DFT results

With r2SCAN, we obtain for Ba<sub>3</sub>IrO<sub>6</sub>(010) surface (space group C2/m, #12) (9.0 Å thin film) (remark: not the ground state) an average nearest-neighbor distance of 2.136 Å and a shortest interatomic contact of 1.860 Å.
Calculations on Ca<sub>2</sub>Sc<sub>2</sub>AlZn<sub>7</sub> (space group Cmm2, #35) (near configuration) with MS-PBEl (remark: doubtful: it includes the strain energy of another functional's geometry) yield an E(pair) − E(isolated defects) of 0.014 eV.
Calculations on Cr<sub>3</sub>MoB<sub>4</sub> (space group Cm, #8) with OFR2 (remark: doubtful: it includes the strain energy of another functional's geometry) yield a formation enthalpy of -0.45 eV per atom.
Calculations on a neutral carbon interstitial in Y<sub>3</sub>N<sub>2</sub> (space group R-3m, #166) (cell size N<sub>atoms</sub> = 35) with r2SCAN-L yield a DOS near E<sub>F</sub> (about ±0.4 eV) of 0.524 states/eV per atom.
Calculations on a freestanding sheet of ZrMoSe<sub>4</sub> (space group Cm, #8) (2-layer slab) with optPBE-vdW yield a computed electronic band gap of 0.20 eV.
Calculations on a neutral copper vacancy (site 2 of 3) in Sr<sub>2</sub>Cu<sub>4</sub>SnGe<sub>3</sub> (space group P-4m2, #115) (cell size N<sub>atoms</sub> = 30) with r2SCAN+D3(BJ)-ATM yield a DOS near E<sub>F</sub> (about ±0.4 eV) of 0.417 states/eV per atom.
Calculations on a bismuth atom occupying a niobium lattice site (site 2 of 2) in NbSe<sub>2</sub> (space group P6<sub>3</sub>/mmc, #194) (1 out of 12) with vdW-DF3-opt2 yield a substitutional energy of 3.56 eV.
With r2SCAN, we obtain for Ni<sub>5</sub>Cu(11-20) surface (space group P-6m2, #187) (4.9 Å thin film) a DOS near E<sub>F</sub> (about ±0.2 eV) of 0.939 states/eV per atom, a spin polarisation near the Fermi level of -67.17 % and a highest spin moment of any atom of 0.968 Bohr magnetons.
Calculations on a neutral tin vacancy (site 3 of 4) in SrY<sub>2</sub>Sn<sub>9</sub> (space group P4/mmm, #123) (24-atom supercell, referenced to the pure elements) with LDA (remark: doubtful: it includes the strain energy of another functional's geometry) yield a defect formation enthalpy ΔH<sub>f</sub> of 1.10 eV.
With LDA, we obtain for silicon at a substitutional site (site 1 of 2) in C (space group R-3m, #166) (1 out of 64) (remark: doubtful: it includes the strain energy of another functional's geometry) a substitutional energy of 3.89 eV.
Calculations on In<sub>3</sub>SbTe<sub>2</sub> (space group Immm, #71) with LDA yield a DOS near E<sub>F</sub> (about ±0.2 eV) of 0.308 states/eV per atom.
With r2SCAN, we obtain for an iron atom occupying a copper lattice site in Hf<sub>4</sub>CuZn (space group P4/mmm, #123) (1 out of 4) a DOS near E<sub>F</sub> (about ±0.4 eV) of 0.604 states/eV per atom, a spin polarisation near the Fermi level of -3.78 %, a total spin moment per cell of 0.659 Bohr magnetons and a highest spin moment of any atom of 1.652 Bohr magnetons.
With HSE06, we obtain for LaYGa<sub>2</sub>(110) surface (space group P4/mmm, #123) (5.1 Å thin film) (remark: doubtful: it includes the strain energy of another functional's geometry) a surface energy per unit area of 0.97 J m⁻².
Calculations on the (10-10) surface of Cu4Zn3Al2 (space group P-3m1) (3.6 Å film) with r2SCAN+rVV10 yield a computed electronic band gap of 0.00 eV.
Calculations on Y<sub>5</sub>Ir<sub>4</sub>Ni(110) surface (space group P4/mmm, #123) (9.4 Å thin film) with r2SCAN+rVV10 yield a surface energy per unit area of 1.62 J m⁻².
With PET-OMat-S (machine-learned potential), we obtain for neutral interstitial cobalt in Zr<sub>3</sub>CoPtNiAl<sub>3</sub> (space group P3, #143) (27-atom supercell, referenced to the pure elements) a defect formation enthalpy ΔH<sub>f</sub> of 2.16 eV.
Calculations on Mg substituting for Ir (13-fold site) in Ir3Si (space group I4/mcm) (1 in 24) with r2SCAN yield a DOS near E<sub>F</sub> (about ±0.4 eV) of 0.530 states/eV per atom.
Calculations on a copper atom occupying a silver lattice site (next to 6 Ag, 4 Au and 2 Pt) in PtAuAg<sub>2</sub> (space group Pmm2, #25) (1 out of 16) with r2SCAN yield a lattice constant a of 2.818 Å, a b-axis length of 4.097 Å, a lattice parameter c of 5.733 Å, an average distance from the dopant site to its 12 nearest neighbors of 2.826 Å and a relative change in volume per atom of -0.912 %.
Calculations on La2CuPd5Al (space group Cm) with r2SCAN (remark: doubtful: the cell and its end members may not have kept one structure) yield an energy relative to the composition-weighted average of La<sub>2</sub>Pd<sub>6</sub>Al and La<sub>2</sub>Cu<sub>6</sub>Al in their P-3m1 forms of 5.497 meV atom⁻¹.
With PET-MAD-S 1.6 (machine-learned potential), we obtain for a neutral zinc antisite on the cadmium site (site 1 of 5) in Mg<sub>2</sub>Cd<sub>5</sub>ZnS<sub>8</sub> (space group Cm, #8) (32-atom supercell, referenced to the pure elements) a defect formation enthalpy ΔH<sub>f</sub> of -0.25 eV.
Calculations on BaCo<sub>3</sub>NiO<sub>8</sub> (space group R-3m, #166) with PBEsol yield a highest spin moment of any atom of 0.286 Bohr magnetons.
Calculations on Sc<sub>3</sub>C(11-20) surface (space group R-3m, #166) (8.2 Å thin film) with r2SCAN yield a workfunction of 3.12 eV.
Calculations on the (11-20) surface of Ni2CuIn2 (space group P3m1) (4.2 Å film) with LDA (remark: doubtful: it includes the strain energy of another functional's geometry) yield a surface energy per unit area of 1.29 J m⁻².
With PBEsol, we obtain for In<sub>6</sub>PSb<sub>5</sub> (space group C2, #5) a volume of 32.9 Å^3/atom.
Calculations on Ir<sub>2</sub>CoGe<sub>4</sub> (space group C2/m, #12) with PBEsol yield a Debye temperature from elastic constants of 288.6 K.
With r2SCAN, we obtain for a neutral vanadium vacancy in Ta<sub>4</sub>V<sub>3</sub> (space group P6/mmm, #191) (cell size N<sub>atoms</sub> = 28) a displacement d<sub>max</sub> of the most displaced host atom of 0.149 Å.
Calculations on a niobium atom occupying a titanium lattice site in ordered Hf<sub>0.75</sub>Ti<sub>0.25</sub>Al<sub>2</sub> (space group R3m, #160) (1 out of 4) with r2SCAN yield a substitutional energy of 0.15 eV.
With r2SCAN, we obtain for Ba<sub>2</sub>In<sub>2</sub>Bi<sub>2</sub>P(010) surface (space group C2/m, #12) (8.6 Å thin film) a surface energy per unit area of 0.47 J m⁻².
Calculations on Sb<sub>2</sub>OS<sub>2</sub>(100) surface (space group Cmc2<sub>1</sub>, #36) (7.7 Å thin film) with HSE06 (remark: doubtful: the cells may differ in a second way, such as a distortion that only some of them made, so their differences needn't come from the stated change) yield a computed E<sub>g</sub>^dir of 2.152 eV.
With HSE12s, we obtain for Br substituting for S (site 1 of 2) in Sc4SeS3 (space group Cmmm) (1 in 12) a DOS near E<sub>F</sub> (about ±0.4 eV) of 0.406 states/eV per atom.
With rSCAN, we obtain for YGaN2 (space group P3m1) a CBM effective mass of 0.16 m_e.
With r2SCAN+SOC, we obtain for the (001) surface of Pt3Si (space group Pnma) (13.8 Å film) a DOS near E<sub>F</sub> (about ±0.2 eV) of 0.426 states/eV per atom.